Ag2 Ge1 S2 Se1 (Cmc2_1, #36), (110) surface, 18.0 Å film by r2SCAN → IP 5.8 eV
In5N2PAs2 (Imm2) by PBEsol → DOS near EF (about ±0.4 eV) 0.052 states/eV per atom
rock-salt GaTe (Fm-3m), Zn substituting for Ga, 1 in 27 by PBEsol (remark: doubtful) → substitution energy -0.2 eV
Al1 Hf5 Sn2 (C2/c, #15), neutral Al vacancy defect, 32-atom cell by r2SCAN → DOS near EF (about ±0.4 eV) 0.868 states/eV per atom
Ba1 N1 O2 Ta1 (Imma, #74) by PBEsol → ΔHf -2.5 eV per atom
Br1 Sb1 Sr2 (I4_1/amd, #141), (101) surface, 11.6 Å film by HSE12 → calculated energy band gap 2.0 eV
AlB2-type MgB2 (P6/mmm), Ge substituting for Mg, 1 in 8 by r2SCAN → DOS near EF (about ±0.4 eV) 0.203 states/eV per atom
Pt8 Ru1 (I4/mmm, #139) by PBEsol → ΔHf 0.0 eV per atom
Sr2MgSb2 (Cmc21), (100) surface, 9.5 Å film by HISS → calculated energy band gap 1.2 eV
As3 In6 P2 Sb1 (C2, #5), neutral As vacancy defect (site 2 of 3), 36-atom cell by r2SCAN → mean outward relaxation of the nearest neighbours around the defect -0.133 Å, displacement d_max of the most displaced host atom 0.921 Å
CaCoSi (P4/nmm) by N12-SX → DOS near EF (about ±0.4 eV) 0.360 states/eV per atom
Co6 Nb1 W1 (P-6m2, #187), Co-site Fe (site 1 of 2), 1 in 18 by HSE06 → DOS near EF (about ±0.4 eV) 0.475 states/eV per atom
Cs2 F5 Nb1 O1 Rb1 (I4mm, #107), (100) surface, 9.9 Å film by r2SCAN → ⟨dNN⟩ 2.283 Å, slab thickness between the outermost nuclei 9.046 Å, minimum nearest-neighbour distance 1.781 Å
Ga4 In1 P1 Sb4 (R3m, #160) by r2SCAN → ΔHf -0.2 eV per atom
Mn1 Ta1 Ti2 (P4/mmm, #123), (110) surface, 8.4 Å film by rev-vdW-DF2 (remark: doubtful: it includes the strain energy of another functional's geometry) → surface formation energy 2.4 J m-2
Ca6 S5 (C2/m, #12) by PET-MAD-S 1.6+D3(BJ) (machine-learned potential) → arithmetic mean of the Voigt and Reuss shear moduli 37.09 GPa, VRH-averaged elastic modulus E 90.36 GPa, Poisson's ratio (Hill) 0.218, longitudinal sound velocity vl (polycrystalline) 6.449 km/s, shear sound speed (polycrystalline) 3.872 km/s, Debye temperature from elastic constants 439.3 K
WMoS3Se (P2/m), sheet, 2 layers by TM → calculated energy band gap 1.4 eV
silicon monotelluride (C2, #5), nanosheet, 2 layers by LDA → IP 4.1 eV
Ag4 Ba4 Co1 O4 Se4 Zn1 (Cmmm, #65) by r2SCAN (remark: doubtful: the cell and its end members may not have kept one structure) → alloy formation enthalpy from the I4/mmm parent compounds Ba2Ag2CoO2Se2 and Ba2Ag2ZnO2Se2 -4.662 meV atom⁻¹
Pt6 Zn5 Zr1 (Cmmm, #65), (010) surface, 12.0 Å film by HSE06 → calculated energy band gap 0.0 eV
silica (P2_12_12_1, #19) by DD-r2SCANH → calculated max. energy gap near EF 10.51 eV, calculated HOMO-LUMO energy gap ΔEHL 10.51 eV; vs observed: SiO2 (phase not stated): band gap = 9.0 eV (indirect)
Bi2 Hg1 Sn1 (R-3m, #166) by r2SCAN → DOS near EF (about ±0.2 eV) 0.545 states/eV per atom, avg. Fermi velocity vF 10.37 10⁵ m/s
G-phase MnAl12, Mn-site Re, 1 in 4 by WC (remark: doubtful: it includes the strain energy of another functional's geometry) → substitution energy -0.3 eV
As1 Sr2 (I4/mmm, #139), (100) surface, 4.8 Å film by r2SCAN+D4 → work function 2.1 eV